Simulation summary

* hexagonal Co3N: DFT (r2SCAN) enthalpy of formation 0.17 eV atom⁻¹